Calculated properties

trigonal Ca2AgAu6 (P-3m1), Mössbauer hyperfine parameters of 197Au; r2SCAN; quadrupole splitting (Au) -1.83 mm/s; field gradient Vzz (Au) -16.4 ×10²¹ V/m²; field gradient's asymmetry (Au) 0.56
Ba6Rh2Au (C2/m); r2SCAN; field gradient Vzz (Au) -19.8 ×10²¹ V/m²; field gradient's asymmetry (Au) 0.49; quadrupole coupling size (Au) 262 MHz; highest NQR line (Au) 136 MHz
L-Mg2NF, V_F, under the most favorable growth conditions for the defect; r2SCAN with HSE06 band edges; formation energy with Fermi level in mid gap 0.16 eV
orthorhombic PtAg8Au2 (Immm); r2SCAN; field gradient Vzz (Pt) 1.90 ×10²¹ V/m²; field gradient's asymmetry (Pt) 0.41; field gradient Vzz (Au) -7.03 ×10²¹ V/m²; field gradient's asymmetry (Au) 0.86; quadrupole coupling size (Au) 93.0 MHz; highest NQR line (Au) 51.9 MHz
orthorhombic CoNi2Ir (Pmm2), Mössbauer hyperfine parameters of 193Ir; r2SCAN; quadrupole splitting (Ir) -1.33 mm/s; field gradient Vzz (Ir) -8.42 ×10²¹ V/m²; field gradient's asymmetry (Ir) 0.40
rhombohedral CsTeF6 (R-3m); r2SCAN shifted to the HSE06 gap; refractive index at 589 nm (across c) 1.43; refractive index at 589 nm (along c) 1.49
monoclinic C6H4Cu2N4S2 (P21/c); HSE06 with spin–orbit coupling; undoped conductivity over relaxation time (best conducting, 900 K) 7.9e-05 ×10¹⁸ per Ω m s; undoped conductivity over relaxation time (second, 900 K) 2.2e-05 ×10¹⁸ per Ω m s
rhombohedral In6IrO12 (R-3), Mössbauer hyperfine parameters of 193Ir; r2SCAN; quadrupole splitting (Ir) 0.84 mm/s; field gradient Vzz (Ir) 5.45 ×10²¹ V/m²; field gradient's asymmetry (Ir) 0.03
monoclinic Rb2Nd2US6 (C2/m); r2SCAN+rVV10; sizes of spin moments without 4f moments (with spin-orbit coupling, U) 1.77 μB
orthorhombic Ti6AlBi (Amm2), inner-shell 2p electrons of Ti atoms, reference: titanium, in space group 194; r2SCAN; binding energy shift -0.25 eV; screening part of the shift 0.05 eV
tetragonal Sr2Cu3AuAs4 (P-4m2); r2SCAN; quadrupole coupling size (Au) 8.89 MHz; highest NQR line (Au) 4.45 MHz
cubic Ba2PtInO6 (Fm-3m); HSE06; sizes of the largest moments within atomic spheres (Pt) 0.42 μB
monoclinic Ba8RhPtAu2 (P2/m); r2SCAN; field gradient Vzz (Pt) -8.40 ×10²¹ V/m²; field gradient's asymmetry (Pt) 0.55; field gradient Vzz (Au) 7.63 ×10²¹ V/m²; field gradient's asymmetry (Au) 0.47
La2TiAu3Ge4 (P-4m2); r2SCAN; spin wave stiffness 313 meV Å²; exchange stiffness 0.67 pJ/m
B6C (R-3m), holes; HSE06 with spin–orbit coupling; Seebeck coefficient at 900 K (doping 1e+18 per cm³) 0 μV/K; Seebeck coefficient at 900 K (doping 1e+19 per cm³) 8 μV/K; Seebeck coefficient at 900 K (doping 1e+20 per cm³) 89 μV/K; Seebeck coefficient at 900 K (doping 1e+21 per cm³) 185 μV/K
cubic Ca6Si2NF (Fm-3m); HSE06 with spin–orbit coupling; undoped Seebeck coefficient (300 K) -26 μV/K
cubic MnTi4Se8 (F-43m); r2SCAN with spin–orbit coupling; magnetic anisotropy constant 0.014 MJ/m³; magnetic anisotropy energy 0.0051 meV per magnetic atom
orthorhombic Y3Pt2Ga7 (Cmmm); r2SCAN; field gradient Vzz (Pt) -8.19 ×10²¹ V/m²; field gradient's asymmetry (Pt) 0.27
rhombohedral Mn3PtO8 (R-3m); r2SCAN+U+rVV10; rms displacement at 298 K (Mn, c) 0.088 Å; rms displacement at 298 K (Mn, perpendicular to c) 0.055 Å; rms displacement at 298 K (Pt, c) 0.080 Å; rms displacement at 298 K (Pt, perpendicular to c) 0.050 Å; rms displacement at 298 K (O, c) 0.088 Å; rms displacement at 298 K (O, perpendicular to c) 0.070 Å
cubic LaMn3Ga4O12 (Im-3), evaluated at temperature T = 300 K; r2SCAN+U; lattice thermal conductivity 11 W/(m K); isotopically pure lattice thermal conductivity 11 W/(m K); lattice thermal conductivity in 100 nm grains 5.6 W/(m K); lattice thermal diffusivity 3.5 mm²/s; isochoric heat capacity 3.09 MJ/(m³ K); heat capacity weighted anharmonic linewidth percent of frequency 1.8
orthorhombic HfCoNiPt (Pmmm); r2SCAN with spin–orbit coupling; orbital moments (spins along b, Co) 0.015 μB; orbital moments (spins along c, Hf) -0.013 μB
tetragonal CeMn2UO8 (I-4); r2SCAN with spin–orbit coupling; magnetic anisotropy constant 1.35 MJ/m³; magnetic anisotropy energy 0.62 meV per magnetic atom; magnetic anisotropy field 5.3 T; magnetic hardness parameter 2.05; bound on the energy product 81 kJ/m³
orthorhombic Mg5Au2Bi2 (Cmce), Mössbauer hyperfine parameters of 197Au; r2SCAN; quadrupole splitting (Au) -1.85 mm/s; field gradient Vzz (Au) -17.4 ×10²¹ V/m²; field gradient's asymmetry (Au) 0.01
tetragonal MnCo2Al3 (P4/mmm); r2SCAN with spin–orbit coupling; magnetic anisotropy constant -0.0075 MJ/m³; magnetic anisotropy energy -0.0011 meV per magnetic atom
tetragonal Nb4MnSi (P4/mcc); r2SCAN with spin–orbit coupling; orbital moments (spins along c, Mn) 0.003 μB; orbital moments (spins along a, Mn) -0.006 μB
film of orthorhombic V2MoO8 (010) on orthorhombic Sb2S3 (100); r2SCAN+rVV10 with HSE06 band edges; valence offset (film less substrate) -1.68 eV; conduction offset (film less substrate) -1.52 eV
trigonal Ge3TeSe2 (P3m1), conduction-band electrons; r2SCAN with spin–orbit coupling (remark: The undoped crystal's own electrons and holes change the coefficient by 10 μV/K or more up to 10¹⁸ per cm³ at 600 K and up to 10¹⁹ at 900 K, and the second set's often at heavier doping and lower temperature too. Those values hang on the gap, and on giving electrons and holes the same relaxation time. r2SCAN usually makes a gap too narrow. HSE06 gives these bands a gap of 0.55 eV); highest power factor over relaxation time (600 K) 77 ×10¹⁰ W/(m K² s); highest power factor over relaxation time (900 K) 150 ×10¹⁰ W/(m K² s)
hexagonal Nb2FeNi3 (P63/mmc); r2SCAN with spin–orbit coupling; magnetic anisotropy constant -0.40 MJ/m³; magnetic anisotropy energy -0.048 meV per magnetic atom
thermessaite (K2Al(SO4)F3), evaluated at temperature T = 300 K; r2SCAN; heat capacity weighted anharmonic linewidth percent of frequency 3.9
theta-aluminum trifluoride, Ge_Al, 2c site at fractional coordinates (0.25, 0.25, 0.09), growth optimized for forming this defect; r2SCAN with HSE06 band edges; formation energy with Fermi level in mid gap 0.39 eV
monoclinic Pd6PtAu (C2/m); r2SCAN with spin–orbit coupling; magnetic anisotropy constant 3.56 MJ/m³; magnetic anisotropy energy 0.39 meV per magnetic atom; magnetic anisotropy field 35 T; magnetic hardness parameter 8.35; bound on the energy product 13 kJ/m³
monoclinic FeO3 (C2/m); r2SCAN+U+rVV10; distance to the next valence band of its spin 0.04 eV